DFT results

compound; space group; system; functional; result
SrTiO3; Imma; -2.4% biaxial strain in the (001) plane, other dimensions held; GGA-PBE; "strain energy 19.10 meV/atom; average in-plane stress (tensile positive) -10.57 GPa"
C15b MgCu4Sn; -; under uniaxial strain of +0.75% in the [110] direction; PET-OMAD-S (machine-learned potential); "strain energy 0.344 meV/atom; applied uniaxial stress (σ > 0 for tension) 1.027 GPa"
BaSrSnTiO6; Pmmm; under uniaxial strain of +1.5% in the [001] direction; rigid-ion Morse (force field); "strain energy 2.205 meV/atom; applied uniaxial stress (σ > 0 for tension) 3.576 GPa"
Ga5As3Sb2; Cm; -1.5% biaxial strain in the (001) plane; GGA-PBE; "strain energy 4.207 meV/atom; average in-plane stress (tensile positive) -1.674 GPa"